Calculations on Ba3HfTiSnO9 (P3m1) with mBEEF yield a mixing energy relative to Ba3HfSn2O9 and Ba3HfTi2O9 in the P-3m1 structure of -0.673 meV/atom.